When gaseous TaO2 (name: tantalum dioxide) is calculated with binary-encounter-Bethe (BEB) theory on G0W0 levels//ωB97X-D3(BJ) (remark: not checked against measurements), the total electron-impact ionization cross section at 10 eV is 0.147 Å², the total electron-impact ionization cross section at 12 eV is 0.487 Å², the total electron-impact ionization cross section at 15 eV is 1.71 Å², the total electron-impact ionization cross section at 20 eV is 3.61 Å², the total electron-impact ionization cross section at 30 eV is 5.93 Å² and the total electron-impact ionization cross section at 50 eV is 7.83 Å². We ran binary-encounter-Bethe (BEB) theory on G0W0 levels//ωB97X-D3(BJ) on gaseous BiCl (name: bismuth monochloride) (remark: not checked against measurements) and found that its total electron-impact ionization cross section at 10 eV is 0.486 Å², its total electron-impact ionization cross section at 12 eV is 1.20 Å², its total electron-impact ionization cross section at 15 eV is 2.91 Å², its total electron-impact ionization cross section at 20 eV is 5.07 Å², its total electron-impact ionization cross section at 30 eV is 7.56 Å² and its total electron-impact ionization cross section at 50 eV is 8.90 Å². When gaseous La(OH)(OEt)2 (name: diethoxo(hydroxo)lanthanum) is calculated with binary-encounter-Bethe (BEB) theory on Hartree-Fock orbitals with an ωB97M-V threshold (remark: not checked against measurements), the total electron-impact ionization cross section at 10 eV is 0.315 Å², the total electron-impact ionization cross section at 12 eV is 1.16 Å², the total electron-impact ionization cross section at 15 eV is 3.12 Å², the total electron-impact ionization cross section at 20 eV is 7.51 Å², the total electron-impact ionization cross section at 30 eV is 14.0 Å² and the total electron-impact ionization cross section at 50 eV is 20.0 Å². When gaseous ScCl2(NHtBu) (name: (tert-butylamido)dichloroscandium) is calculated with binary-encounter-Bethe (BEB) theory on Hartree-Fock orbitals with an ωB97M-V threshold (remark: not checked against measurements), the total electron-impact ionization cross section at 10 eV is 0.118 Å², the total electron-impact ionization cross section at 12 eV is 0.404 Å², the total electron-impact ionization cross section at 15 eV is 2.49 Å², the total electron-impact ionization cross section at 20 eV is 7.54 Å², the total electron-impact ionization cross section at 30 eV is 14.6 Å² and the total electron-impact ionization cross section at 50 eV is 20.5 Å².